Computed values

[PBEsol on HSE06 geometries] monoclinic ZrO2 (P21/c), Al on Zr's site, charge +1, spin 1, about C1 symmetry (remark: a lower, rearranged state exists): combined contribution of all aluminum atoms to the net spin magnetisation = -0.01 electrons, combined contribution of all oxygen atoms to the net spin magnetisation = 2.07 electrons, combined contribution of all zirconium atoms to the net spin magnetisation = -0.06 electrons
[PBEsol (partly with r2SCAN force constants) + T-matrix and Boltzmann transport] MgO (Fm-3m), Fe on Mg's site, charge +1, 5 unpaired electrons, no free-carrier scattering, 1e20 defects/cm³ (remark: the same calculation in r2SCAN missed its lab check on dopants that give free carriers; the defect's scattering is probably a little low; leaves out scattering by the defect's spin or reorientation): average phonon-defect scattering rate at 2 THz due to force-constant changes only = 0.028 ns⁻¹, average phonon-defect scattering rate at 3 THz due to force-constant changes only = 0.12 ns⁻¹, average phonon-defect scattering rate at 4 THz due to force-constant changes only = 0.28 ns⁻¹, average phonon-defect scattering rate at 6 THz due to force-constant changes only = 2.0 ns⁻¹, average phonon-defect scattering rate at 8 THz due to force-constant changes only = 36 ns⁻¹, average phonon-defect scattering rate at 12 THz due to force-constant changes only = 82 ns⁻¹
[ωB97M-V/SMD//B3LYP-D4] second saddle point along the path for aqueous-phase Si–N cleavage by OH⁻ in a Si(OH)₃–NH₂ cluster representing silicon nitride, 3 further explicit waters, etchant at 1 mol/L, associative path; at this point: H transfer: Si-N Wiberg bond order (bond to the leaving group) = 0.55, IAO charge on the central Si atom = 1.84 e, intrinsic atomic orbital (IAO) charge of the departing nitrogen = -0.91 e
[r2SCAN-D4/SMD//B3LYP-D4] reaction [BF₃–F]⁻(aq) + H2O (B–F bond scission), neat H₂O, direct path not via an adduct, 3 added explicit H₂O (remark: this method missed its lab check): reactant-complex free energy at 25 °C, referenced to the free reactants = 14.0 kJ mol⁻¹, ΔG‡ relative to separated reactants (B-O forming, B-F breaking, 25 °C) = 127.5 kJ mol⁻¹, G(product complex) − G(separated reactants) at 25 °C = 32.4 kJ mol⁻¹
[r2SCAN ΔSCF on r2SCAN+rVV10 geometries] hydroxylated monoclinic HfO2(-111), with 2.3 terminal OH and 2.3 bridging OH per nm², surface Hf atom (bonded to 6 O, and to Cl of the adsorbate; 1.6 Å below the adsorbate-free surface's top heavy atom; one of 2 alike) beside the adsorbed product of the step O-H* + TaCl5 → O-TaCl4* + HCl, coverage 0.76 per nm² (remark: its lab check passed, but had no case like this; the product may have lower forms; less sure for a transition metal in a compound): XPS chemical shift of Hf 4f7/2 from the substrate component = 0.23 eV, Hf 4f7/2 initial-state shift vs. the substrate line = 0.18 eV, final-state contribution to the Hf 4f7/2 core-level shift relative to the substrate peak = 0.05 eV
[transition-state theory on HSE06-D3(BJ)//r2SCAN+rVV10] amorphous SiO2 with 4.1 OH per nm², reaction O-H* + MoCl5 → O-MoCl4* + HCl at a full inhibitor layer of CF3COOH (bound by CF3COOH + OH* → C2O2F3* + H2O; 3.4 per nm²), less one molecule per cell,, 1.45 nm² cell, gas at 10 Pa (remark: not checked against measurements; one patch of a glass that a learned potential made; the slab has a lower form; with estimated vibrations): Arrhenius E_a of the reaction from the adsorbed state at 400 °C = 1.04 eV, log10 of the surface reaction rate constant relative to the adsorbed state, k in s⁻¹, T = 400 °C = 4.0, log10 k_r (reverse reaction, k_r in s⁻¹) at 400 °C = 8.6, log10 of the reactive sticking coefficient at 400 °C = -7.8
[r2SCAN on r2SCAN+rVV10 geometries] amorphous Al2O3 with 7.2 OH per nm², Al atom (in C2H6Al; bonded to 2 C, and to 2 O of the surface) of reacted AlMe3 (split into C2H6Al (on O) and CH3 (on Al)), coverage 0.90 per nm² (remark: one small patch, and a learned potential made the glass; the surface is metastable, as it has a lower form; other products may be lower): Bader effective charge of aluminum in the ground state = 2.35 e, Bader charge of Al with the core hole (hole charge included) = 2.51 e, adsorbate Bader electron gain in the core-hole state (overstates charge transfer) = 0.27
[r2SCAN+rVV10] GaN(0001) with H₂O on one quarter of the topmost Ga atoms and OH on all the others, band of the torsion of OH bonded to Ga (the 4th highest in wavenumber of 4 such; one mode per cell), 1.0 nm² surface cell (remark: the slab has an unscreened polarization field): harmonic frequency = 404 1/cm, harmonic vibrational frequency upon H-to-D isotopic substitution = 312 1/cm
[HSE06 on r2SCAN+rVV10 geometries] monoclinic (P21/c) Hf0.5Zr0.5O2 with Sn on 6.25% of the cation sites and uncompensated vacancies on 3.12% of the O sites, stress-free, one quasi-random Hf15Zr15Sn2O62 cell (remark: not checked against measurements): calculated band gap (counting any defect levels) = 3.84 eV
[ωB97X-D3(BJ)] gaseous HfCpH3⁻, doublet, anion of: (cyclopentadienyl)trihydridohafnium: Hirshfeld charge q(Hf) = 0.21 e, Hirshfeld (stockholder) charge of coordinated cyclopentadienyl = -0.44 e, minimum Hirshfeld atomic charge among terminal H atoms on the central Hf = -0.27 e, highest Hirshfeld charge on a terminal H atom bonded to the central Hf = -0.25 e, spin population (Hirshfeld) of the hafnium atom = 0.62, Hirshfeld spin population of the cyclopentadienyl (Cp) group = 0.32
[r2SCAN+rVV10] CF₄/β-Si₃N₄(0001) with 6.0 OH and 6.0 NH per nm², intact molecule, surface coverage 0.67 nm^-2 (remark: the surface is metastable, as it has a lower form): deformation energy of the substrate = 0.00 eV, distortion energy of the adsorbate, E_dist,ads = 0.00 eV, adsorbate-surface interaction energy relative to the deformed fragments = -0.29 eV, E_c^nl contribution to E_ads = -0.18 eV, change in zero-point energy upon adsorption = 0.02 eV, maximum harmonic frequency of the adsorbate = 1256 1/cm
[ωB97X-D3(BJ)] reactant complex of the gas-phase reaction MoOF4 + Si(OH)3(Si(OH)3) → MoO(Si(OH)3)F3 + SiF(OH)3, singlet; second reactant: a molecular model of an oxygen vacancy, which is an Si-Si bond; surface modeled: silica: Si–F distance (bond formed in the reaction) = 3.30 Å, Mayer bond order for the silicon–fluorine bond established in the course of the reaction = 0.00